Y4Mg3Cu2 in C2/m | r²SCAN | Y 4d PDOS at EF (states/eV/Y atom): 1.07 | Cu 3d PDOS at EF (states/eV/Cu atom): 0.11
SrRuIrSi2 in I-4m2, 193Ir nuclear gamma resonance (NGR) spectrum | r²SCAN | isomeric shift of iridium referred to Ir metal: 0.06 mm/s
C10H12AgF4N2NbO3 in Cmme | r2SCAN+rVV10 | avg. Bader vol. (F): 16.4 Å³
Sc3MgFe8 in R3m | r²SCAN (remark: metallic, and in good metals electrons carry most of the heat) | Pugh's ratio B/G: 1.81 | P-wave velocity VP: 5.87 km s⁻¹ | transverse wave speed cT: 3.32 km s⁻¹ | average speed of sound: 3.69 km s⁻¹ | θ_Debye: 449 K | κL,min: 1.2 W/mK
Nb4SnC2Bi in P-6m2 | r²SCAN | absolute value of the nuclear quadrupole coupling constant of bismuth: 435 MHz | highest Bi NQR frequency: 72.5 MHz
PtVSe5 in Cmcm | r2SCAN+rVV10 | unscreened Drude plasma frequency ħω_p: 3.17 eV | unscreened plasma energy (minimum over polarisation directions): 0.62 eV | lowest plasmon energy ħω_pl: 21.00 eV | solar absorptance at zero transmittance: 52 % | visible light transmission (VLT) through a 10 nm film: 29 % | width of the hyperbolic frequency range: 0.47 eV
Au2GaTa2Se4 in P3m1 | r2SCAN+rVV10 | electron occupation of the 5d subshell per gold atom: 9.6 | normalized first moment of the occupied Au 5d projected density of states about EF: -4.43 eV | electron occupation of the 4s subshell per gallium atom: 1.3 | normalized first moment of the occupied Ga 4s projected density of states about EF: -6.73 eV | electron occupation of the 4p subshell per gallium atom: 2.2 | normalized first moment of the occupied Ga 4p projected density of states about EF: -4.31 eV
AgAlSbS4 in Imma | r²SCAN | compression modulus: 73 GPa
Mg2FeIr5Si2 in P4/mbm | r²SCAN | absolute value of the spin moment μS at the Fe site (SOC included): 3.39 Bohr magnetons | net spin moment μS from a spin-orbit calculation: 4.47 μB per formula unit
KThO(AsO4) in C2/c | r²SCAN | shortest As–O bond length: 1.69 Å | shortest Th–O bond length: 2.17 Å | shortest K–O bond length: 2.58 Å
SrSn4Se5 in Immm | r2SCAN+rVV10 shifted to the HSE06 gap | calculated absorption onset relative to the band gap: 0.14 eV | photon energy at which the direct absorption coefficient reaches 10 μm⁻¹: 1.28 eV | direct optical absorption coefficient α at λ = 589 nm: 53 per μm | ideal solar cell efficiency η (thickness L = 0.5 μm, direct absorption): 10.5 %
Cs2LaInCl6 in P21/c | r2SCAN+rVV10 | absolute value of the nuclear quadrupole coupling constant of lanthanum: 10.5 MHz | highest La NQR frequency: 2.20 MHz | indium electric field gradient (Vzz): 1.41 ×10²¹ V/m² | η of the EFG at In: 0.21 | absolute value of the nuclear quadrupole coupling constant of indium: 26.4 MHz | highest In NQR frequency: 4.38 MHz